DFT results

## MoMnAs [P-43m], +1.5% uniaxial strain along [110]
AM05 results
theoretical energy gap: 0.00 eV